Calculated properties

orthorhombic lithium molybdenum iron phosphide (Li4MoFe3P4) (space group Amm2, no. 38), (100) plane strained biaxially by -1%
functional: PBE
density of states within about 0.4 eV of the Fermi level: 0.494 states/eV per atom
spin polarisation near the Fermi level: -30.41 %
largest spin moment on one atom: 1.381 μB
energy relative to the unstrained cell: 1.294 meV/atom
mean in-plane stress, positive in tension: -1.431 GPa

cubic lithium copper titanium sulfide (LiCuTi4S8) (space group F-43m, no. 216), -1% [111] uniaxial strain
functional: PBE
remark: doubtful
density of states within about 0.4 eV of the Fermi level: 0.489 states/eV per atom

MnNiS2 (space group R-3m)
functional: PBE
remark: doubtful
density of states within about 0.4 eV of the Fermi level: 0.504 states/eV per atom
spin polarisation near the Fermi level: 13.73 %
largest spin moment on one atom: 3.522 μB

trigonal Ga4GeTe7 (space group P-3m1, no. 164), fixed Sc4GeTe7 cell
functional: r²SCAN+rVV10
density of states within about 0.4 eV of the Fermi level: 0.421 states/eV per atom

monoclinic Ni8GeSi7 (space group Pm, no. 6), (100) plane strained biaxially by +3%, remaining dimensions unchanged
functional: LDA
density of states within about 0.4 eV of the Fermi level: 0.328 states/eV per atom

tetragonal intermetallic CoAl3 (space group P4_2/mnm, no. 136)
functional: PBE
density of states within about 0.4 eV of the Fermi level: 0.316 states/eV per atom

orthorhombic tungsten vanadium oxide (WVO4) (space group Cmmm, no. 65), spins antiparallel between neighbouring (001) planes
functional: PBE
density of states within about 0.4 eV of the Fermi level: 0.548 states/eV per atom
largest spin moment on one atom: 1.159 μB
energy relative to the ferromagnetic start: 6.01 meV per V atom

trigonal TiPtSe2Te2 (space group P3m1, no. 156), (0001) plane strained biaxially by -0.75%
functional: LDA
remark: doubtful: the average over energy may be far from the value at the Fermi level itself, and can even change the other way
density of states within about 0.4 eV of the Fermi level: 0.414 states/eV per atom

monoclinic gold silver indium germanide (AuAg9InGe) (space group Pm, no. 6)
functional: r2SCAN
density of states within about 0.4 eV of the Fermi level: 0.280 states/eV per atom

YSc3AlInAs6 (space group Pmm2)
functional: PBEsol
density of states within about 0.4 eV of the Fermi level: 0.242 states/eV per atom

SnSi9C2 (space group Cm), -3% uniaxial strain along [010]
functional: PBEsol
density of states within about 0.4 eV of the Fermi level: 0.165 states/eV per atom
uniaxial stress, positive in tension: -3.694 GPa

Ag3Cu9Sn4 (space group Pm)
functional: r²SCAN+D3(BJ)
remark: doubtful
density of states within about 0.4 eV of the Fermi level: 0.239 states/eV per atom

hexagonal tantalum carbide (Ta5C6) (space group P6_3/mcm, no. 193)
functional: PBE
remark: doubtful: the average over energy may be far from the value at the Fermi level itself, and can even change the other way
density of states within about 0.4 eV of the Fermi level: 0.318 states/eV per atom

NbMoGe2Si2 (space group Pm)
functional: PBE
density of states within about 0.4 eV of the Fermi level: 0.340 states/eV per atom

trigonal Ag6TeSe5 (space group P3m1, no. 156)
functional: PBEsol
density of states within about 0.4 eV of the Fermi level: 0.336 states/eV per atom

TiMoSSe3 (space group P3m1)
functional: LDA
density of states within about 0.4 eV of the Fermi level: 0.295 states/eV per atom

monoclinic FeZnPBr (space group Pm, no. 6)
functional: PBE
density of states within about 0.4 eV of the Fermi level: 0.661 states/eV per atom
largest spin moment on one atom: 2.677 μB

monoclinic zirconium titanium molybdenum silicide (ZrTi3Mo4Si8) (space group C2, no. 5), ε = -2.25% along [100], all other strain components zero
functional: r2SCAN
density of states within about 0.4 eV of the Fermi level: 0.531 states/eV per atom

Al6N5Sb (space group P3m1)
functional: RPBE
density of states within about 0.4 eV of the Fermi level: 0.103 states/eV per atom

tetragonal Bi3Ta2N3O4 (space group I-4m2, no. 119)
functional: PBE
density of states within about 0.4 eV of the Fermi level: 0.192 states/eV per atom

HfZrN2 (space group P4/nmm), -3.6% biaxial strain in the (110) plane, other dimensions held
functional: PBE
remark: doubtful
density of states within about 0.4 eV of the Fermi level: 0.277 states/eV per atom

trigonal titanium hafnium carbide (Ti3Hf5C4) (space group P3m1, no. 156)
functional: PBEsol
density of states within about 0.4 eV of the Fermi level: 0.607 states/eV per atom

RhBi2 (space group P21/c), +1.5% biaxial strain in the (001) plane
functional: PBEsol
density of states within about 0.4 eV of the Fermi level: 0.377 states/eV per atom
energy relative to the unstrained cell: 6.018 meV/atom
mean in-plane stress, positive in tension: 2.644 GPa

orthorhombic Ba2Fe4P3Br3 (space group Amm2, no. 38)
functional: PBE
density of states within about 0.4 eV of the Fermi level: 0.617 states/eV per atom
spin polarisation near the Fermi level: -27.59 %
largest spin moment on one atom: 2.389 μB